BaIrGeBi (P4/nmm, tetragonal) by r2SCAN+rVV10 → 5p-projected electron count per Ba site in the occupied bands 6.0, occupied Ba 5p band center relative to the Fermi level -13.80 eV, 5d-projected electron count per Ir site in the occupied bands 8.2, occupied Ir 5d band center relative to the Fermi level -3.04 eV, 4s-projected electron count per Ge site in the occupied bands 1.6, occupied Ge 4s band center relative to the Fermi level -8.89 eV
KSnCl3 (Pnma) by r2SCAN+rVV10 → 3p-projected electron count per K site in the occupied bands 6.0, centre of gravity of the occupied K 3p states with respect to the top of the valence band -12.32 eV, 5s-projected electron count per Sn site in the occupied bands 1.9, centre of gravity of the occupied Sn 5s states with respect to the top of the valence band -4.34 eV, 5p-projected electron count per Sn site in the occupied bands 1.5, 3p-projected electron count per Cl site in the occupied bands 5.5
V4ZnGeN2 (P-6m2, hexagonal) by DFT (r2SCAN) → 4p-projected electron count per Ge site in the occupied bands 2.8, occupied Ge 4p band center relative to the Fermi level -4.04 eV, 2p-projected electron count per N site in the occupied bands 4.1, occupied N 2p band center relative to the Fermi level -6.48 eV
Ti2Ir3Sn2 (R3m, rhombohedral) by DFT (r2SCAN) → 3d-projected electron count per Ti site in the occupied bands 2.8, occupied Ti 3d band center relative to the Fermi level -2.97 eV, 5d-projected electron count per Ir site in the occupied bands 8.1, occupied Ir 5d band center relative to the Fermi level -3.85 eV, 5s-projected electron count per Sn site in the occupied bands 1.4, occupied Sn 5s band center relative to the Fermi level -9.23 eV
MoRu6Ga5 (Immm) by DFT (r2SCAN) → 4d-projected electron count per Mo site in the occupied bands 4.8, occupied Mo 4d band center relative to the Fermi level -3.77 eV, 4d-projected electron count per Ru site in the occupied bands 7.4, occupied Ru 4d band center relative to the Fermi level -2.36 eV, 4s-projected electron count per Ga site in the occupied bands 1.0, occupied Ga 4s band center relative to the Fermi level -7.61 eV
Y3ZnGe2 (Pnma) by DFT (r2SCAN) → 4d-projected electron count per Y site in the occupied bands 2.1, occupied Y 4d band center relative to the Fermi level -1.93 eV, 3d-projected electron count per Zn site in the occupied bands 9.9, occupied Zn 3d band center relative to the Fermi level -7.70 eV, 4s-projected electron count per Ge site in the occupied bands 1.4, occupied Ge 4s band center relative to the Fermi level -8.73 eV
CaCuO2 (P4/mmm) by r2SCAN+U → 3d-projected electron count per Cu site in the occupied bands 9.2, centre of gravity of the occupied Cu 3d states with respect to the top of the valence band -4.10 eV, 2p-projected electron count per O site in the occupied bands 5.3, centre of gravity of the occupied O 2p states with respect to the top of the valence band -2.64 eV
Y6BTe5 (C2/m) by r2SCAN+rVV10 → 4d-projected electron count per Y site in the occupied bands 2.1, occupied Y 4d band center relative to the Fermi level -3.07 eV, 2p-projected electron count per B site in the occupied bands 2.7, occupied B 2p band center relative to the Fermi level -1.65 eV, 5s-projected electron count per Te site in the occupied bands 1.6, occupied Te 5s band center relative to the Fermi level -12.52 eV
Ag8Ga2Sn (Imm2) by DFT (r2SCAN) → 4d-projected electron count per Ag site in the occupied bands 9.8, occupied Ag 4d band center relative to the Fermi level -5.08 eV, 4s-projected electron count per Ga site in the occupied bands 1.5, occupied Ga 4s band center relative to the Fermi level -6.48 eV, 4p-projected electron count per Ga site in the occupied bands 2.6, occupied Ga 4p band center relative to the Fermi level -3.14 eV
YZr2InN (P4/mmm, tetragonal) by DFT (r2SCAN) → 5p-projected electron count per In site in the occupied bands 2.4, occupied In 5p band center relative to the Fermi level -2.37 eV, 2p-projected electron count per N site in the occupied bands 4.1, occupied N 2p band center relative to the Fermi level -4.79 eV
La4BiTe3 (Cmmm, orthorhombic) by r2SCAN+rVV10 → 5d-projected electron count per La site in the occupied bands 2.1, 4f-projected electron count per La site in the occupied bands 0.2, occupied La 4f band center relative to the Fermi level -1.94 eV, 6s-projected electron count per Bi site in the occupied bands 1.5, occupied Bi 6s band center relative to the Fermi level -11.00 eV, 6p-projected electron count per Bi site in the occupied bands 3.7
Y3GeS2 (Immm) by DFT (r2SCAN) → 4d-projected electron count per Y site in the occupied bands 2.0, 4s-projected electron count per Ge site in the occupied bands 1.3, occupied Ge 4s band center relative to the Fermi level -8.59 eV, 4p-projected electron count per Ge site in the occupied bands 3.3, occupied Ge 4p band center relative to the Fermi level -2.07 eV, 3p-projected electron count per S site in the occupied bands 4.7
MgTiPtGa (F-43m, cubic) by DFT (r2SCAN) → 3d-projected electron count per Ti site in the occupied bands 3.0, occupied Ti 3d band center relative to the Fermi level -2.37 eV, 5d-projected electron count per Pt site in the occupied bands 9.1, occupied Pt 5d band center relative to the Fermi level -4.11 eV, 4s-projected electron count per Ga site in the occupied bands 1.4, occupied Ga 4s band center relative to the Fermi level -7.17 eV
Hf3ZrAs4 (P3m1, trigonal) by DFT (r2SCAN) → 5d-projected electron count per Hf site in the occupied bands 3.1, 4d-projected electron count per Zr site in the occupied bands 3.1, occupied Zr 4d band center relative to the Fermi level -3.12 eV, 4s-projected electron count per As site in the occupied bands 1.5, occupied As 4s band center relative to the Fermi level -12.07 eV, 4p-projected electron count per As site in the occupied bands 3.8
NdPd2As2 (I4/mmm, tetragonal) by DFT (r2SCAN) → 4p-projected electron count per As site in the occupied bands 3.6, occupied As 4p band center relative to the Fermi level -4.44 eV
PbIn2CrF8 (P-1, triclinic) by r2SCAN+U → 5p-projected electron count per In site in the occupied bands 0.8, centre of gravity of the occupied In 5p states with respect to the top of the valence band -4.00 eV, 3d-projected electron count per Cr site in the occupied bands 4.3, centre of gravity of the occupied Cr 3d states with respect to the top of the valence band -1.21 eV, 2p-projected electron count per F site in the occupied bands 5.6, centre of gravity of the occupied F 2p states with respect to the top of the valence band -4.90 eV
RhBi3Te (P2_1/m, monoclinic) by r2SCAN+rVV10 → 4d-projected electron count per Rh site in the occupied bands 8.4, occupied Rh 4d band center relative to the Fermi level -2.78 eV, 6s-projected electron count per Bi site in the occupied bands 1.9, occupied Bi 6s band center relative to the Fermi level -11.02 eV, 6p-projected electron count per Bi site in the occupied bands 2.9, occupied Bi 6p band center relative to the Fermi level -3.24 eV
TiW5Cr6 (Immm, orthorhombic) by DFT (r2SCAN) → 3d-projected electron count per Ti site in the occupied bands 2.8, occupied Ti 3d band center relative to the Fermi level -1.75 eV, 5d-projected electron count per W site in the occupied bands 4.9, occupied W 5d band center relative to the Fermi level -2.80 eV, 3d-projected electron count per Cr site in the occupied bands 5.2, occupied Cr 3d band center relative to the Fermi level -1.95 eV
LaCuP2 (P4/nmm, tetragonal) by DFT (r2SCAN) → 5d-projected electron count per La site in the occupied bands 2.2, 4f-projected electron count per La site in the occupied bands 0.2, occupied La 4f band center relative to the Fermi level -1.85 eV, 3d-projected electron count per Cu site in the occupied bands 9.7, occupied Cu 3d band center relative to the Fermi level -3.13 eV, 3p-projected electron count per P site in the occupied bands 3.7
Ag6TaNbTe8 (P-4m2, tetragonal) by r2SCAN+rVV10 → 5s-projected electron count per Te site in the occupied bands 1.8, centre of gravity of the occupied Te 5s states with respect to the top of the valence band -11.22 eV, 5p-projected electron count per Te site in the occupied bands 4.5, centre of gravity of the occupied Te 5p states with respect to the top of the valence band -2.61 eV
HfZrTiNi2Pd2As4 (Pm, monoclinic) by DFT (r2SCAN) → 4p-projected electron count per As site in the occupied bands 3.8, occupied As 4p band center relative to the Fermi level -4.32 eV
Zr3Rh4Ge2Si2 (Immm, orthorhombic) by DFT (r2SCAN) → 4d-projected electron count per Zr site in the occupied bands 3.0, occupied Zr 4d band center relative to the Fermi level -2.59 eV, 4d-projected electron count per Rh site in the occupied bands 8.3, occupied Rh 4d band center relative to the Fermi level -3.12 eV, 4s-projected electron count per Ge site in the occupied bands 1.3, occupied Ge 4s band center relative to the Fermi level -9.37 eV
Nb5ZnSn3 (P63/mcm) by DFT (r2SCAN) → 4d-projected electron count per Nb site in the occupied bands 4.5, occupied Nb 4d band center relative to the Fermi level -2.30 eV, 3d-projected electron count per Zn site in the occupied bands 9.9, occupied Zn 3d band center relative to the Fermi level -7.58 eV, 5s-projected electron count per Sn site in the occupied bands 1.2, occupied Sn 5s band center relative to the Fermi level -8.45 eV
HfTiCN (R3m, rhombohedral) by DFT (r2SCAN) → 5d-projected electron count per Hf site in the occupied bands 2.5, occupied Hf 5d band center relative to the Fermi level -4.50 eV, 3d-projected electron count per Ti site in the occupied bands 2.5, occupied Ti 3d band center relative to the Fermi level -3.68 eV, 2p-projected electron count per C site in the occupied bands 3.4, occupied C 2p band center relative to the Fermi level -3.70 eV